HSE12s run on Zn5S2Te3 (space group I-4m2), (100) surface, 6.2 Å film (remark: doubtful: the cells may differ in a second way, such as a distortion that only some of them made, so their differences needn't come from the stated change) finished: EA = 3.4 eV
HLE17 run on Cs3H2F (space group I4/mmm), (100) surface, 6.5 Å film finished: EA = 1.2 eV
DFT-HSE06 run on VZnO3 (100) surface (space group Pnma), 10.2 Å thin film finished: EA = 5.2 eV
DFT (LDA) run on Na2CN2 (disodium cyanamide) (space group C2/m), (100) face, 9.5 Å thin film finished: EA = 2.1 eV
DFT (LDA) run on SnBaS3 (001) surface (space group Pnma), 7.3 Å thin film finished: EA = 3.5 eV
vdW-DF3-opt2 run on PtFeTi2Sb2 (110) surface (space group I-42d), 4.3 Å thin film finished: EA = 4.3 eV
DFT-HSE06 run on Ba2YO3F (space group P4/nmm), (100) surface, 4.3 Å film finished: EA = 0.9 eV
DFT-r2SCAN run on AgCaAsO4 (100) surface (space group I-4), 8.4 Å thin film finished: EA = 3.7 eV
HISS+SOC run on Y2OBr2 (space group C2/m), sheet, 1 layer (remark: doubtful: this k-mesh is coarse for a metal) finished: EA = 4.0 eV
DFT-HSE06 run on Zn2CaRb2S4 (010) surface (space group C2/m), 4.0 Å thin film finished: EA = 1.6 eV
DFT-r2SCAN run on Cd2Rb2SSe2 (110) surface (space group C2/m), 12.2 Å thin film finished: EA = 2.1 eV
DFT-r2SCAN run on Ba2InO3Cl (space group P4/nmm), (100) surface, 8.4 Å film finished: EA = 2.9 eV
DFT-r2SCAN run on AgLi2NaI4 (100) surface (space group I-42m), 9.9 Å thin film finished: EA = 3.1 eV
rVV10 run on SnMgGe2O6 (space group R3), two-dimensional (2D) nanosheet, 1-layer (remark: doubtful) finished: EA = 2.7 eV
PBEsol+D3(BJ) run on Hg2MgTe3 (010) surface (space group Imm2), 13.8 Å thin film finished: EA = 4.4 eV
optB88-vdW run on Mg2SiO4 (magnesium orthosilicate) (space group Fddd), (010) face, 9.3 Å thin film finished: EA = 3.8 eV